First-principles data

ωB97X-D3(BJ) gives the transition state of the gas-phase protolysis Ni(CH2CHCH2)Cp + H2O2 → Ni(OOH)Cp + CH3CHCH2 (triplet path) a Ni-C distance (breaking bond) of 2.12 Å, a Ni-C Mayer bond order (breaking bond) of 0.83, a H-O distance (breaking bond) of 1.20 Å, a H-O Mayer bond order (breaking bond) of 0.45, a Ni-O distance (forming bond) of 2.03 Å and a Ni-O Mayer bond order (forming bond) of 0.46.